{"compound": "O vacancy near the interface of m-HfO2(001) on a-SiO2", "system": "0.8 Å into the monoclinic HfO2 from interface 2, at a site bonded to 2 Hf", "method": "TASK", "remark": "one site in one model; a lower state of another sort isn't counted; the same calculation in HSE06 missed its lab check", "transition level above valence band of monoclinic HfO2 (+2/+1) [eV]": 3.20}